Calculated properties

Q: What does PBE+D3 give for trigonal Ga$_2$AlP$_3$ (space group P3m1) (P3m1 ordering, 17% unlike pairs) (remark: doubtful: it includes the strain energy of another functional's geometry)?
A: The energy per atom referenced to the P3m1-ordered phase with 33% unlike pairs is -0.587 meV per atom.